| compound | symmetry | theory | surface formation energy [J/m^2] |
|---|---|---|---|
| ErScZr2Ru4 (110) surface | #123 | r²SCAN | 2.2 |